DFT results

adsorbed oxygen on a single-layer Pt skin on Pd(111) was studied in the mean of r2SCAN and BEEF-vdW, where its oxygen adsorption energy (θ = 1/4 ML) equals -1.14 eV, its adsorption energy E_ads of the O added between 1/4 and 1/2 ML equals -0.44 eV, its adsorption energy of oxygen on increasing the coverage from 1/2 to 1 ML equals 0.7 eV, its ΔWF at 1/4 ML coverage equals 0.12 eV, its perpendicular O vibrational frequency at 1/4 ML equals 463 cm-1 and its layer inversion energy for the two outermost layers under adsorbed oxygen equals -0.11 eV per atom.

Within r2SCAN (our DFT code, free layers: 2, k points: 12, layers: 4), an oxygen adlayer on a Ni(ML)/Ni/Cu(111) stack subjected to -1% strain is found to have an oxygen adsorption energy (θ = 1/4 ML) of -2.57 eV.

oxygen on Ir(111) was studied in HSE06 (our DFT code, free layers: 2, k points: 12, layers: 7, spin orbit: False), where its oxygen adsorption energy (θ = 1/4 ML) equals -1.61 eV.

Within the mean of r2SCAN and BEEF-vdW, the +0.5%-strained Pd/Au/Ag(111) surface (one Pd layer) with adsorbed oxygen is found to have an oxygen adsorption energy (θ = 1/4 ML) of -1.24 eV, an adsorption energy E_ads of the O added between 1/4 and 1/2 ML of -0.96 eV and a layer inversion energy for the two outermost layers under adsorbed oxygen of 0.35 eV per atom.

oxygen on Re(0001) at +6.5% strain was studied in r2SCAN (VASP, four layers), where its oxygen adsorption energy (θ = 1/4 ML) equals -4.10 eV.

Within the mean of r2SCAN and BEEF-vdW, an oxygen adlayer on a Pt(ML)/Pt/Cu(111) stack subjected to +7% strain is found to have an oxygen adsorption energy (θ = 1/4 ML) of -0.94 eV and a layer inversion energy for the two outermost layers under adsorbed oxygen of 0.00 eV per atom.

Within the mean of r2SCAN and BEEF-vdW, oxygen on a monolayer of Co on Cu on Co(0001) at +2% strain is found to have an oxygen adsorption energy (θ = 1/4 ML) of -2.95 eV, a perpendicular O vibrational frequency at 1/4 ML of 457 cm-1 and a layer inversion energy for the two outermost layers under adsorbed oxygen of 0.34 eV per atom.

oxygen on Tc(0001) at -3% strain was studied in HSE06 (VASP, free layers: 2, k points: 12, layers: 4), where its oxygen adsorption energy (θ = 1/4 ML) equals -3.44 eV and its ΔWF at 1/4 ML coverage equals 0.44 eV.